When Sn₄CuCo (No. 166) is calculated with WC, the density of states within about 0.2 eV of the Fermi energy is 0.437 states/eV per atom. When Ba6O5F (C2/m) is calculated with optB88-vdW, the density of states within about 0.4 eV of the Fermi energy is 0.177 states/eV per atom. We ran HSE06 on Ag₅Ti₂(110) surface (No. 139) (slab thickness = 6.1 Å) and found that its E_vac − E_F is 4.0 eV. When Ni₃PdFe₂Mn₂(110) surface (No. 123) (slab thickness = 3.7 Å) is calculated with PBEsol, the surface energy is 2.2 J/m2. We ran LDA on a 2D slab of W₅S₇Se₃ (No. 8) (1-layer-thick film) (remark: doubtful) and found that its CBM depth below vacuum is 4.1 eV. When a potassium substitutional on yttrium in AlB2-type yttrium diboride (No. 191) (substituted fraction x = 1/8) is calculated with PBEsol, the density of states within about 0.4 eV of the Fermi energy is 0.385 states/eV per atom. We ran HISS on Heusler InAg₂Y(110) surface (slab thickness = 4.9 Å) and found that its density of states within about 0.2 eV of the Fermi energy is 0.368 states/eV per atom. We ran r2SCAN on a neutral tellurium interstitial in Zn₅HgS₃Te₃ (No. 156) (relative to the pure elements, supercell of 36 atoms) and found that its defect formation energy is 1.7 eV. When Ca₅SrSeTe₅ (No. 8) is calculated with PET-MAD-S 1.6+D3(BJ) (machine-learned potential), the transverse acoustic velocity v_T in polycrystalline form is 2.446 km s⁻¹ and the Debye temperature Θ_D from the average sound velocity is 255.6 K. We ran r2SCAN on Zr3IrGa5 (P31m) and found that its density of states within about 0.4 eV of the Fermi energy is 0.404 states/eV per atom. We ran TM on a (10-10) film of TiPdIn (about 8 Å thick, with Ga for the outermost In) and found that its E_vac − E_F is 4.9 eV. We ran PET-OMat-S (machine-learned potential) on W₅Nb₂Ta₂ (No. 71) and found that its volume per atom is 17 A^3/atom.